DFT results

Hf3NbC2N2 (P4/mmm) / GGA-PBEsol / bulk resistivity at room temperature 24.2 uOhm cm
NbTi2C2N (P3m1), on the lattice of HfTi2C2N / GGA-PBEsol / bulk resistivity at room temperature 32.2 uOhm cm
lanthanum gold silicide (La2AuSi3) (P-6m2) / GGA-PBEsol / bulk resistivity at room temperature 49.0 uOhm cm
Mg2RuGa intermetallic (Imm2) / GGA-PBEsol / bulk resistivity at room temperature 24.7 uOhm cm
TiTaZn4 intermetallic (P4/mmm) / GGA-PBEsol / bulk resistivity at room temperature 11.8 uOhm cm
MgSc2Ir intermetallic (Fm-3m) / GGA-PBEsol / bulk resistivity at room temperature 41.3 uOhm cm
Hf3BN (R3m) / GGA-PBEsol / bulk resistivity at room temperature 41.7 uOhm cm
calcium yttrium aluminum oxide (CaY2AlO) (P4/mmm) / GGA-PBEsol / bulk resistivity at room temperature 24.5 uOhm cm
tantalum niobium germanide (TaNb2Ge6) (C222) / r²SCAN / bulk resistivity at room temperature 54.2 uOhm cm
TaWC (Cm) / GGA-PBEsol / bulk resistivity at room temperature 32.6 uOhm cm
Hf2ZrNi intermetallic (P4/mmm) / r²SCAN / bulk resistivity at room temperature 48.6 uOhm cm
Sc3HfSb2C2 (P3m1) / GGA-PBEsol (remark: doubtful) / bulk resistivity at room temperature 34.3 uOhm cm
niobium molybdenum boride (NbMoB2) (Amm2) / r²SCAN / bulk resistivity at room temperature 14.5 uOhm cm
V3Mo intermetallic (P4/mmm) / GGA-PBEsol / bulk resistivity at room temperature 18.4 uOhm cm
tantalum niobium carbide (TaNb2C3) (P-6m2) / GGA-PBEsol (remark: doubtful) / bulk resistivity at room temperature 85.6 uOhm cm
TaRuAl intermetallic (P-62m) / r²SCAN (remark: doubtful) / bulk resistivity at room temperature 121.4 uOhm cm